DFT results

Task: estimate the vdW-DF2 result for ordered Sr₀.₇₅Ca₀.₂₅S [P4/mmm] (remark: doubtful: it includes the strain energy of another functional's geometry).
Answer: formation energy -2.4 eV/atom

Q: What does PBEsol give for a film, in (110) orientation, of AlAg₂Ti (ca. 8 Å thick, outermost titanium exchanged for niobium)?
A: The D(E) averaged from about 0.2 eV below to about 0.2 eV above EF is 0.821 states/eV per atom.

Task: estimate the r²SCAN+rVV10 result for sulfur incorporated on the phosphorus sublattice (site 4 of 5) in ordered NbAs₀.₁₂₅P₀.₈₇₅ [Amm2] (1/14 substitution).
Answer: D(E) averaged from about 0.4 eV below to about 0.4 eV above EF 0.267 states/eV per atom

Q: What does HSE06+D3(BJ) give for a neutral Al interstitial in AlSbSe4 [C2/m] (36-atom cell, from the pure elements) (remark: doubtful: it includes the strain energy of another functional's geometry)?
A: The E_f is -2.8 eV.

Q: What does r2SCAN give for cadmium incorporated on the magnesium sublattice in Zn₃LaMg₂ [P6/mmm] (1/12 substitution)?
A: The a-axis length is 5.624 Å, the c is 4.453 Å, the mean dopant–neighbour distance over the 6 closest atoms is 2.774 Å and the relative variation of the volume per atom is -0.010 %.

Q: What does r2SCAN give for magnesium incorporated on the bismuth sublattice in BiCu₂LaO₂Te₂ [P4mm] (1/4 substitution)?
A: The energy of substitution is -2.7 eV.

Q: What does LDA give for Al substituting for Ag in delafossite AgInO2 [R-3m] (1 in 16) (remark: doubtful: it includes the strain energy of another functional's geometry)?
A: The energy of substitution is -2.0 eV.

Q: What does HSE06 give for CuPt₂Co [P4/mmm] (remark: doubtful: it includes the strain energy of another functional's geometry)?
A: The formation energy is -0.4 eV/atom.